{"compound": "InGaZnO4 in a low-density amorphous state at 5.53 g/cm³", "system": "O atom (bonded to 2 In and 1 Ga; 2.77 Å from the defect) at an O vacancy (charge +2; the missing O was bonded to 1 In and 2 Ga; nearest metals In at 2.1 Å, Ga at 2.6 Å, Ga at 2.6 Å, In at 3.3 Å and Zn at 3.4 Å)", "method": "LAK on r²SCAN geometries", "remark": "such values missed their lab check; a learned potential made the glass", "¹⁷O quadrupolar coupling constant C_Q [MHz]": 5.30}